crystal  space group  functional  theoretical bandgap [eV]
Fe2Pt3Co7  C2/m  SOGGA  0.0